Calculated properties

| formula | system | functional | remark | polarization reversal barrier [meV per formula unit] | energy offset of the reversed-polarization state from the starting state, without dopant migration [meV per formula unit] | half of the polarisation reversal 2P_s along the c-axis [μC/cm²] |
|---|---|---|---|---|---|---|
| polar orthorhombic (Pca21) HfO2 with Yb on 12.5% of the cation sites and compensating vacancies on 3.12% of the O sites | stress-free, one quasi-random Hf28Yb4O62 cell, uniform polarization reversal with the polar and spacer layers swapping roles | r2SCAN+rVV10 | not checked against measurements | 50.3 | 37.6 | 44.4 |